Task: estimate the optB88-vdW result for monoclinic C2H6Cd in P2_1/c (remark: doubtful: it includes the strain energy of another functional's geometry).
Answer: energy of formation -0.02 eV/atom

Task: estimate the r2SCAN meta-GGA result for monoclinic B1 P6 Sb5 in C2/m.
Answer: energy of formation 0.25 eV/atom